DFT results

- Ta3B2 (space group P4/mbm, #127), Fe at infinite dilution: PBEsol E_sol(Fe) 0.45 eV, Fe dissolution enthalpy under solute-saturated conditions 0.78 eV, Fe impurity relaxation volume Ω_rel -6.3 Å3
- ZrSi2 (space group Cmcm), dilute Fe solute: r2SCAN E_sol(Fe) 0.96 eV, Fe dissolution enthalpy under solute-saturated conditions 1.79 eV, Fe impurity relaxation volume Ω_rel 0.4 Å3
- Zr5MgN6 (space group C2/m, #12), Fe at infinite dilution: r2SCAN E_sol(Fe) 0.75 eV, Fe dissolution enthalpy under solute-saturated conditions 0.75 eV, Fe impurity relaxation volume Ω_rel -3.3 Å3
- rocksalt lanthanum monosulfide, Fe at infinite dilution: r2SCAN E_sol(Fe) 1.40 eV, Fe dissolution enthalpy under solute-saturated conditions 1.40 eV, Fe impurity relaxation volume Ω_rel 6.7 Å3
- Zr7N8 (space group P-1, #2), Fe at infinite dilution: r2SCAN E_sol(Fe) 0.94 eV, Fe dissolution enthalpy under solute-saturated conditions 0.94 eV, Fe impurity relaxation volume Ω_rel -2.3 Å3
- Hf4InN (space group P2/m), dilute Fe solute: r2SCAN E_sol(Fe) 0.75 eV, Fe dissolution enthalpy under solute-saturated conditions 1.11 eV, Fe impurity relaxation volume Ω_rel -5.9 Å3
- GaCo3 (space group P63/mmc, #194), Fe at infinite dilution: r2SCAN E_sol(Fe) -0.29 eV, Fe dissolution enthalpy under solute-saturated conditions 0.34 eV, Fe impurity relaxation volume Ω_rel 0.9 Å3
- AlZr3C (space group Cmcm, #63), Fe at infinite dilution: r2SCAN E_sol(Fe) 0.46 eV, Fe dissolution enthalpy under solute-saturated conditions 0.75 eV, Fe impurity relaxation volume Ω_rel -4.4 Å3